{"formula": "amorphous SiO₂ dried to 1.4 free OH per nm², with strained Si atoms exposed", "case": "reaction O-H* + Ru(tmm)(CO)3 → O-Ru(CO)3(tmm·H)* (Ru(tmm)(CO)3 = tricarbonyl(trimethylenemethane)ruthenium) at a full inhibitor layer of aniline (bound by aniline → C6H6N* + H*; 1.4 per nm²), less one molecule per cell,, lateral cell area 1.45 nm², under 10 Pa of gas", "xc": "transition-state theory on rev-vdW-DF2//r²SCAN+rVV10", "remark": "not checked against measurements; one patch of a glass that a learned potential made; the product can fall back, so it assumes a further step that takes 1 s; the slab has a lower form; with estimated vibrations", "lg(r_net / s⁻¹) per site, competing pathways excluded, T = 150 °C": -7.0, "lg(r_net / s⁻¹) per site, competing pathways excluded, T = 250 °C": -7.3, "lg(r_net / s⁻¹) per site, competing pathways excluded, T = 350 °C": -8.3}